We ran r²SCAN on an atomically thin sheet of GeSnS2Se2 and found that its EA is 5.62 eV. We ran rev-vdW-DF2 on MoWSeSTe2 (#156) (+1.5% (0001) biaxial strain) and found that its lattice constant a is 3.433 Å, its c is 26.46 Å, its mass density is 7.945 g cm⁻³, its average nearest-neighbor distance is 2.583 Å, its shortest Mo–neighbor distance in the first coordination shell is 2.456 Å and its longest Mo–neighbour distance in the first coordination sphere is 2.734 Å.